Simulation summary

compound  symmetry  case  method  remark  result
Sc2VNi9  P4/mmm  -  HSEsol  -  average DOS within approximately ±0.4 eV of the Fermi level 0.321 states/eV per atom
MgY2S3(110) surface  I4/mmm  slab thickness = 10.7 Å  vdW-DF3-opt2  -  work function φ 2.75 eV
Y3ScIr4  P4/mmm  neutral Ir-on-Sc antisite, 32-atom cell  DFT (PBEsol)  -  average DOS within approximately ±0.4 eV of the Fermi level 0.543 states/eV per atom
MgTi5  P-6m2  (11-20) surface, 5.8 Å film  DFT-LDA  -  calculated E_gap 0.00 eV
MoVS4  -  neutral V-on-Mo antisite in a sheet, 36-atom cell  r2SCAN meta-GGA  -  work function φ 6.15 eV
CdI2-type hafnium disulfide  -  Fe_Hf, 1 out of 9  r2SCAN+rVV10  doubtful  M_tot per cell 4.005 μ_B; largest single-site spin moment (m_max) 3.513 μ_B
Ba2MnNiAs2N  P1  -  DFT (PBEsol)  -  net magnetic moment μ 0.22 μB/atom
AuCoS2(11-20) surface  P6_3/mmc  slab thickness = 6.6 Å  r2SCAN meta-GGA  -  calculated minimum direct band gap 0.417 eV
Sn2TeSe6  -  neutral Sn_Se (next to 1 Sn and 2 Te) in a sheet, 27-atom supercell  HISS  doubtful  IP 6.21 eV
Ta3V3Si2Ge  P-6  -  DFT-LDA  -  calculated E_gap 0.00 eV
MoIr8  I4/mmm  (100) surface, 16.3 Å film  vdW-DF  -  average DOS within approximately ±0.2 eV of the Fermi level 0.962 states/eV per atom
ordered Sn0.6Ge0.4  Cm  Sb_Ge (next to 3 Ge and 1 Sn), 1 out of 12  r2SCAN+SOC  doubtful: it includes the strain energy of another functional's geometry  energy of substitution 0.24 eV
La2Cu4ZnSi3  C222  -  HSE06 hybrid DFT  -  average DOS within approximately ±0.4 eV of the Fermi level 0.334 states/eV per atom
ordered GaP0.5Sb0.5(11-20) surface  P3m1  slab thickness = 6.1 Å  r2SCAN+rVV10  -  electron affinity χ 4.54 eV
CaAg2TeSe4(110) surface  Imma  slab thickness = 11.3 Å  HSE06 hybrid DFT  -  electron affinity χ 4.86 eV
Rh3In(100) surface  Pmmn  slab thickness = 4.5 Å  r2SCAN meta-GGA  -  ⟨d_NN⟩ 2.651 Å; extent of the slab's atomic coordinates along the surface normal 2.914 Å; closest atom–atom distance 2.590 Å